Computed values

At the DD-r²SCAN level, tantalum at the silicon position in β-Si₃N₄ (net magnetization 0 μB (q = +1), 1 μB (q = 0)) shows a (1+/0) donor level above the valence band of 3.56 eV and a (1+/0) donor level below the conduction band of 3.39 eV.